Computed values

According to HSE06 on r²SCAN+rVV10 geometries, tetragonal (P42/nmc) HfO2 with N on 3.12% of the anion sites and compensating vacancies on 1.56% of the O sites (stress-free, Hf32O61N2 cell) (remark: not checked against measurements; the tetragonal cell is distorted, and is tetragonal only on average) has an energy of the highest filled state with respect to the polar Pca2_1 phase's, with the anions as the alignment reference of 0.15 eV and a conduction band minimum relative to that of the polar Pca21 phase (aligned at the anions) of 0.75 eV.
At the HSE06 on r²SCAN+rVV10 geometries level, antipolar orthorhombic (Pbca) Hf0.5Zr0.5O2 with S on 3.12% of the anion sites (stress-free, one quasi-random Hf16Zr16O62S2 cell) (remark: not checked against measurements) shows an energy of the highest filled state with respect to the polar Pca2_1 phase's, with the anions as the alignment reference of -0.83 eV and a conduction band minimum relative to that of the polar Pca21 phase (aligned at the anions) of -0.21 eV.
According to HSE06 on r²SCAN+rVV10 geometries, (Sc, Ta) co-doped monoclinic HfO2 (P21/c) with 3.12% Sc and 3.12% Ta on the cation sites (zero external stress, random alloy modelled by one Hf30ScTaO64 SQS) (remark: not checked against measurements) has an energy of the highest filled state with respect to the polar Pca2_1 phase's, with the anions as the alignment reference of 0.04 eV and a conduction band minimum relative to that of the polar Pca21 phase (aligned at the anions) of -0.07 eV.
At the HSE06 on r²SCAN+rVV10 geometries level, manganese-doped Hf0.5Zr0.5O2, monoclinic P21/c polymorph, 6.25% cation-site substitution, 3.12% of O sites vacant as compensation (zero external stress, random alloy modelled by one Hf15Zr15Mn2O62 SQS) (remark: not checked against measurements) shows an energy of the highest filled state with respect to the polar Pca2_1 phase's, with the anions as the alignment reference of -0.05 eV and a conduction band minimum relative to that of the polar Pca21 phase (aligned at the anions) of 0.18 eV.
According to HSE06 on r²SCAN+rVV10 geometries, the tetragonal P42/nmc phase of Hf0.75Zr0.25O2 with 1.56% of the O sublattice left vacant without charge compensation (zero external stress, random alloy modelled by one Hf24Zr8O63 SQS) (remark: not checked against measurements) has an energy of the highest filled state with respect to the polar Pca2_1 phase's, with the anions as the alignment reference of 0.18 eV and a conduction band minimum relative to that of the polar Pca21 phase (aligned at the anions) of 0.05 eV.
According to HSE06 on r²SCAN+rVV10 geometries, antipolar o-Hf0.5Zr0.5O2 (Pbca) with 12.5% of cation sites occupied by Sc and 12.5% by Nb (zero external stress, random alloy modelled by one Hf12Zr12Sc4Nb4O64 SQS) (remark: not checked against measurements) has an energy of the highest filled state with respect to the polar Pca2_1 phase's, with the anions as the alignment reference of -0.09 eV and a conduction band minimum relative to that of the polar Pca21 phase (aligned at the anions) of -0.10 eV.
At the HSE06 on r²SCAN+rVV10 geometries level, non-polar orthorhombic (Pbcn) HfO2 with Gd on 6.25% of the cation sites and Nb on 6.25% of the cation sites (stress-free, one quasi-random Hf28Gd2Nb2O64 cell) (remark: not checked against measurements; 4f levels left out) shows an energy of the highest filled state with respect to the polar Pca2_1 phase's, with the anions as the alignment reference of -0.35 eV and a conduction band minimum relative to that of the polar Pca21 phase (aligned at the anions) of 0.15 eV.
According to HSE06 on r²SCAN+rVV10 geometries, monoclinic (P21/c) HfO2 with Ce on 12.5% of the cation sites (stress-free, one quasi-random Hf28Ce4O64 cell) (remark: not checked against measurements) has an energy of the highest filled state with respect to the polar Pca2_1 phase's, with the anions as the alignment reference of 0.01 eV and a conduction band minimum relative to that of the polar Pca21 phase (aligned at the anions) of 0.07 eV.
At the HSE06 on r²SCAN+rVV10 geometries level, antipolar orthorhombic ZrO2 (Pbca) with 12.5 cat.% Y, 6.25 cat.% Ce and charge-compensating oxygen vacancies (3.12% of O sites) (zero external stress, random alloy modelled by one Zr26Y4Ce2O62 SQS) (remark: not checked against measurements; the polar phase is strongly distorted; the antipolar phase is strongly distorted) shows an energy of the highest filled state with respect to the polar Pca2_1 phase's, with the anions as the alignment reference of -0.04 eV and a conduction band minimum relative to that of the polar Pca21 phase (aligned at the anions) of 0.05 eV.
According to HSE06 on r²SCAN+rVV10 geometries, 6.25 cat.% La + 6.25 cat.% Ga co-doped tetragonal ZrO2 (P42/nmc) with compensating O vacancies on 3.12% of O sites (zero external stress, random alloy modelled by one Zr28La2Ga2O62 SQS) (remark: not checked against measurements; the polar phase is strongly distorted) has an energy of the highest filled state with respect to the polar Pca2_1 phase's, with the anions as the alignment reference of -0.16 eV and a conduction band minimum relative to that of the polar Pca21 phase (aligned at the anions) of 0.28 eV.
At the HSE06 on r²SCAN+rVV10 geometries level, antipolar orthorhombic Pbca HfO2 with a nickel cation fraction of 9.38% and a compensating oxygen-vacancy concentration of 4.69% of O sites (zero external stress, random alloy modelled by one Hf29Ni3O61 SQS) (remark: not checked against measurements; an electronic state is unsure) shows an energy of the highest filled state with respect to the polar Pca2_1 phase's, with the anions as the alignment reference of -0.26 eV and a conduction band minimum relative to that of the polar Pca21 phase (aligned at the anions) of -0.32 eV.
At the HSE06 on r²SCAN+rVV10 geometries level, Ce-doped tetragonal ZrO2 (P42/nmc) with 18.8% of the cation sites substituted (zero external stress, random alloy modelled by one Zr26Ce6O64 SQS) (remark: not checked against measurements) shows an energy of the highest filled state with respect to the polar Pca2_1 phase's, with the anions as the alignment reference of -0.15 eV and a conduction band minimum relative to that of the polar Pca21 phase (aligned at the anions) of 0.09 eV.